Calculated properties

formula; symmetry; case; functional; remark; result
TiO2; -; (001) surface slab, about 9 Å thick; GGA-PBE; -; ionization energy 6.6 eV
tetragonal LiMg6MnO8; P4/mmm, #123; H_O (next to 6 Mg), 1 in 16; r²SCAN; doubtful: it includes the strain energy of another functional's geometry; ΔE_sub 5.3 eV
trigonal Sn2SiGe3; P3m1, #156; (11-20) surface, 6.4 Å film, hydrogen-capped; WC; -; ionization energy 4.6 eV
hexagonal MoSiC2; P63mc, #186; (10-10) surface, 13.4 Å film; GGA-PBEsol; -; surface formation energy 1.8 J m⁻²